Computed values

r²SCAN+rVV10 run on Bi2SbAs (R3m, No. 160) finished: formation energy = -0.01 eV/atom
r²SCAN+rVV10 run on InIr2S4 (Fd-3m, No. 227) finished: formation energy = -0.50 eV/atom
HSE06+D3 run on CuAsTe2 (Pnma, No. 62) finished: formation energy = 0.00 eV/atom
vdW-DF3-opt2 run on Pt5TeSe3 (P3m1, No. 156) finished: formation energy = -0.18 eV/atom
HSE06 hybrid DFT run on SnO2 (Pbcn) finished: formation energy = -1.67 eV/atom [measured: SnO2 (tetragonal, P42/mnm): formation enthalpy = -580.7 kJ/mol, or -2.006 eV/atom (298 K)]
r2SCAN meta-GGA run on Be2Ge2As3P (C2) finished: formation energy = -0.27 eV/atom
HSE06 hybrid DFT run on Bi2HfO4F2 (I4/mmm, No. 139) finished: formation energy = -2.35 eV/atom
r²SCAN+U run on ZnCrRhO4 (P4_122, No. 91) finished: formation energy = -1.75 eV/atom
HSE06 hybrid DFT run on Sr3Ca2YAlSn5O18 (P2_1, No. 4) finished: formation energy = -2.44 eV/atom
r2SCAN meta-GGA run on Sr2Tl (P-62m) finished: formation energy = -0.39 eV/atom
r²SCAN+rVV10 run on BaHfTe3 (Pnma, No. 62) finished: formation energy = -1.44 eV/atom
r2SCAN meta-GGA run on ZnIn2Se3 (R3m) finished: formation energy = -0.66 eV/atom